DFT results

rev-vdW-DF2 predicts that the acetylacetonato complex Ir(acac)(CO) adsorbed on the (211) face of iridium (acac: acetylacetonate) has a d(Ir–C) in the adsorbate of 1.86 Å.